BeAs in #11 | Slack's formula on r²SCAN's elastic constants | lattice thermal conductivity at room temperature from the Slack model: 19.7 W/m·K
Hg₂Sn₃S₈ in #12 | Slack's formula on r²SCAN+rVV10's elastic constants | lattice thermal conductivity at room temperature from the Slack model: 1.2 W/m·K
Na₂Sr₂PbO₅ in #2 | Slack's formula on r²SCAN's elastic constants | lattice thermal conductivity at room temperature from the Slack model: 4.8 W/m·K
PdZrSe₂S₂ in #164 | Slack's formula on r²SCAN+rVV10's elastic constants | lattice thermal conductivity at room temperature from the Slack model: 3.2 W/m·K